Computed values

LAK on r²SCAN geometries predicts that an O atom (bonded to 1 In and 3 Zn at 1.96 to 2.13 Å) in amorphous 5:1:6 indium-gallium-zinc oxide (melt-quench model no. 6, without defects) (remark: such values missed their lab check; a learned potential made the glass) has an oxygen-17 quadrupolar coupling C_Q of 2.37 MHz.